DFT results

Pt$_3$Ta$_2$Se$_8$ (Pbam, orthorhombic) by r2SCAN -> frequency of the strongest IR mode 205 cm^-1, integrated IR intensity (strongest peak) 235 km/mol, total IR intensity 613 km/mol, largest ω$_{LO}$ among the polar modes 262 cm^-1
WTi (Cmmm, orthorhombic) by r2SCAN -> root-mean-square displacement of titanium atoms along a at 298 K 0.075 Å, root mean square displacement (RMSD) of Ti along the crystallographic b axis at 298 K 0.081 Å, root mean square atomic displacement (Ti, ∥ c, 298 K) 0.070 Å, root-mean-square displacement of tungsten atoms along a at 298 K 0.059 Å, root mean square displacement (RMSD) of W along the crystallographic b axis at 298 K 0.068 Å, root mean square atomic displacement (W, ∥ c, 298 K) 0.062 Å